Computed values

AlNiHf in P-62m, (10-10) slab, 11.8 Å thick layer
functional: PBEsol
computed energy gap: 0.00 eV

Mg<sub>2</sub>SiTe<sub>4</sub> in I-42m, As dopant on a Te site, site fraction 1/20
functional: HSE06
substitution energy: 1.29 eV

Pt5TlP in P4/mmm, neutral Tl-on-P antisite, 28-atom cell
functional: optPBE-vdW
DOS near E<sub>F</sub> (about ±0.4 eV): 0.364 states/eV per atom

CdZn<sub>3</sub>Ca<sub>8</sub>Si<sub>4</sub> in Pm-3m
functional: PET-OMat-S (machine-learned potential)
bulk modulus: 38 GPa

FeMnSi<sub>2</sub> in Fm-3m
functional: optB86b-vdW
DOS near E<sub>F</sub> (about ±0.4 eV): 0.744 states/eV per atom

BiCa<sub>2</sub>As in P4/mmm, (110) slab, 12.5 Å thick layer
functional: HSEsol
computed energy gap: 0.00 eV

Sr2NiH5 in I4mm, (100) surface, 10.3 Å film
functional: MACE-MPA-0 (machine-learned potential)
γ<sub>surf</sub>: 0.69 J/m²

PdTe in R-3m
functional: r2SCAN+rVV10
a-axis lattice constant: 4.003 Å
cell length c: 19.57 Å

ordered Mg<sub>0.5</sub>Cd<sub>0.5</sub>Te in Pmc2<sub>1</sub>, (110) slab, 4.0 Å thick layer
functional: BLYP+D3(BJ)
E<sub>vac</sub> − E<sub>CBM</sub>: 2.83 eV

WV<sub>3</sub>Zr<sub>2</sub> in R-3m, neutral vanadium vacancy, vs. pure elements, 24 atoms/cell
functional: PBEsol
formation enthalpy: 2.68 eV

In<sub>4</sub>Ba<sub>4</sub>AsP<sub>3</sub> in Pm
functional: SevenNet-0 (machine-learned potential)
formation energy per atom: -0.80 eV per atom

VAgCs<sub>2</sub>S<sub>4</sub> in Fddd, (010) slab, 17.4 Å thick layer
functional: HISS
E<sub>vac</sub> − E<sub>CBM</sub>: 3.06 eV